Computed values

* monoclinic hafnium(IV) oxide, chromium substitutional on hafnium (Cr_Hf), charge -1, spin 3/2, about C1 symmetry, nucleus: Hf with 7 O at 2.04 to 2.27 Å, 3.29 Å from the atom with the most spin: hybrid DFT (HSE06) (remark: hardly checked against measurements for such a metal; the isotropic part lacks core polarization) principal component of A(¹⁷⁷Hf) with the smallest absolute value 3.54 MHz, ¹⁷⁷Hf principal hyperfine coupling constant (middle by magnitude) 3.83 MHz, ¹⁷⁷Hf A-tensor eigenvalue of largest magnitude 4.32 MHz